Simulation summary

indium gallium zinc oxide (InGaZnO<sub>4</sub>) in No. 160, +1.6% biaxial strain in the (0001) plane | PBE | energy difference ΔE with respect to the unstrained lattice 4.568 meV per atom | mean in-plane stress (negative in compression) 3.647 GPa